First-principles data

With HSEsol, we obtain for trigonal Mg<sub>2</sub>ZrPt<sub>3</sub> [No. 164] an electronic density of states near the Fermi level (within about 0.4 eV) of 0.396 states/eV per atom.
With SG4, we obtain for monoclinic SrLaCuSe<sub>3</sub> [No. 11] a theoretical minimum direct band gap of 0.665 eV.